Simulation summary

Compound & Case & Theory & Normal-component kinetic energy of the leaving fragment at 14.8 fs [eV] & Normal-component kinetic energy of the leaving fragment at 28.3 fs [eV] & Normal-component kinetic energy of the leaving fragment at 43.3 fs [eV] & Normal-component kinetic energy of the leaving fragment at 61.3 fs [eV] & Normal-component kinetic energy of the leaving fragment at 82.3 fs [eV] & Normal-component kinetic energy of the leaving fragment at 109.3 fs [eV] \\
\hline
HF-modified H-Si(111) (originally one H on each top Si, 5.2 HF/nm² added) & recoil ejection of SiF3 from the surface, kick along the outward normal to the group SiF3 as a whole, which has 1 Si-Si bond to the surface and whose Si lies 1.13 Å below the highest atom, 1.15 nm² cell at 0 K, one trajectory after a recoil of 6.271 eV, the departing fragment being the kicked atoms with any ligands that hung on them, less any that have broken away & r2SCAN molecular dynamics & 5.87 & 5.08 & 4.12 & 3.04 & 1.97 & 1.00 \\